* NiAs-type scandium monotelluride (space group P6_3/mmc): RPBE DOS within ~0.2 eV of E_F 0.850 states/eV per atom, average electron speed at the Fermi level 2.814 10⁵ m/s
* rock-salt ScAs (space group Fm-3m): WC DOS within ~0.2 eV of E_F 0.137 states/eV per atom, ħω_p (directional average) 3.106 eV, product of resistivity and electron mean free path, averaged over directions 37.75 10⁻¹⁶ Ω m²